According to DFT (PBEsol), the (010) surface of CsK2Br3 (Immm) (6.9 Å film) has a valence band maximum below the vacuum level of 5.82 eV.

At the r2SCAN meta-GGA level, Sr2PtNi3Ge4 (strontium platinum nickel germanide) (C222, #21) shows a lattice parameter a of 5.929 angstrom, a b of 5.974 angstrom and a c of 10.02 angstrom.

At the DFT (PBEsol) level, the (110) face of TiFeCoGa intermetallic (F-43m, #216) (4.1 Å film) shows a density of electronic states g(E) within roughly 0.2 eV on either side of the Fermi level of 1.056 states/eV per atom, a degree of spin polarisation around EF of -56.78 % and a maximum site-projected spin moment of 1.229 μB.

At the vdW-DF3-opt2 level, Zn5MgHg2Cd2Se10 (Pm, #6) (remark: doubtful: it includes the strain energy of another functional's geometry) shows an enthalpy of mixing ΔH_mix from the R3m end members CdHgZn3Se5 and CdHgMg3Se5 of 3.934 meV per atom.

At the r²SCAN+D3(BJ)-ATM level, Bi substituting for Zr (site 2 of 3) in Zr3S2Te4 (P3m1) (1 in 12) shows a substitutional energy of 3.66 eV.

According to HISS+SOC, the (10-10) face of Y2Pt4InGa intermetallic (P-3m1, #164) (3.8 Å film) (remark: doubtful) has a density of electronic states g(E) within roughly 0.2 eV on either side of the Fermi level of 0.517 states/eV per atom.

According to r²SCAN+rVV10, the neutral Fe vacancy in Sr3Fe2SnO9 (strontium iron tin oxide) (P-3, #147) (45-atom cell, from the pure elements) (remark: doubtful: it includes the strain energy of another functional's geometry) has a formation enthalpy of 7.36 eV.

At the SCAN level, Be3HgSe4 (beryllium mercury selenide) (P-43m, #215) shows an electron effective mass of 0.16 m_0.